With PBEsol, we obtain for Al2SeS (Cmme) (2 + 2 superlattice) an energy of formation of -0.66 eV per atom.
With RPA@PBEsol, we obtain for L10 VRh (remark: doubtful: it includes the strain energy of another functional's geometry) an energy of formation of -0.39 eV per atom.
With SCAN, we obtain for intermetallic Cr4CoRh (F-43m, #216) (1 + 1 superlattice) (remark: doubtful: it includes the strain energy of another functional's geometry) an energy of formation of 0.34 eV per atom.
Calculations on H1 La1 O1 (F-43m, #216) with PBEsol yield an energy of formation of -2.27 eV per atom.
Calculations on MoSi2-type Au2Al (I4/mmm, #139) with PET-OMat-S (machine-learned potential) yield an energy of formation of -0.32 eV per atom. In the lab, Au2Al (phase not stated) shows a formation enthalpy of -25 kcal/mol (298 K).
With r2SCAN, we obtain for CoB (Pnma) an energy of formation of -0.30 eV per atom.
Calculations on rocksalt ScN with vdW-DF-cx yield an energy of formation of -2.41 eV per atom. When ScN (Fm-3m) is measured, the formation enthalpy is -285 kJ/mol, or -1.48 eV/atom (298 K).
With PBEsol, we obtain for intermetallic RhCo4 (I4/m, #87) an energy of formation of 0.06 eV per atom.
With PBEsol, we obtain for magnesium zinc selenide (MgZnSe2) (P-421m, #113) (2 + 2 superlattice) an energy of formation of -0.89 eV per atom.
Calculations on intermetallic ZrPt2Ga (P63/mmc, #194) with PBEsol yield an energy of formation of -1.02 eV per atom.
With RPA@r2SCAN, we obtain for D022 NbPd3 an energy of formation of -0.48 eV per atom.
Calculations on intermetallic Fe2CoAl4 (I4/mmm, #139) with LAK (remark: doubtful: it includes the strain energy of another functional's geometry) yield an energy of formation of 0.01 eV per atom.